Crystal; Symmetry; System; Method; Remark; Result
slab model of the orthorhombic Pca21 ZrO2 (111) surface (free-standing, 5 cation layers); -; bulk P along [001], H2O surface density of 3 per 46 Å² on each of the two faces; one-shot HSE06 on r²SCAN+rVV10 orbitals and geometries; "not checked against measurements; sensitive to the arrangement of H; the k-mesh can miss a band edge"; "electron affinity (from the bulk band edge, polarization's positive face) 0.87 eV; electron affinity (from the bulk band edge, polarization's negative face) 2.60 eV"
gas-phase dissociative electron attachment e⁻ + TaCl4(OiPr) → TaCl3(OiPr) + Cl⁻; -; -; ωB97M-V//ωB97X-D3(BJ); not checked against measurements; thermochemical threshold energy at 0 K 0.26 eV
InGaZnO4; P2/m; vacancy of O next to a vacancy of O, with its cations ordered, on the O site with 2 Ga + 2 Zn neighbours at a mean 1.99 Å and the O site with 2 Ga + 2 Zn neighbours at a mean 1.99 Å, net spin 1 μB at charge +1 and 0 μB at charge 0, in a metastable form at charge +1; HISS; "one charge is never the lowest (negative U); such values missed their lab check"; "relaxation energy (charge +1, from the geometry of charge 0) 1.22 eV; Huang Rhys factor (charge +1, from the geometry of charge 0) 76; effective phonon energy (charge +1, along the +1/0 configuration coordinate) 13 meV; relaxation energy (charge 0, from the geometry of charge +1) 1.17 eV; Huang Rhys factor (charge 0, from the geometry of charge +1) 67; effective phonon energy (charge 0, along the +1/0 configuration coordinate) 14 meV"
zinc blende SiC; -; Fe_C, q = +2, spin moment 2 μB, Fe relaxed off-site into an interstitial-vacancy-like configuration, defect density 1e20 cm⁻³, without phonon-carrier scattering; HSE06 (partly with r²SCAN force constants) + T-matrix and Boltzmann transport; "the same calculation in r2SCAN missed its lab check on dopants that give free carriers; the defect's scattering is probably a little low; leaves out scattering by the defect's spin or reorientation; may not be converged in the phonon mesh; from a small supercell, whose images affect the defect strongly"; "lattice thermal conductivity at 200 K 280 W/(m K); lattice thermal conductivity at 400 K 158 W/(m K); lattice thermal conductivity at 600 K 115 W/(m K)"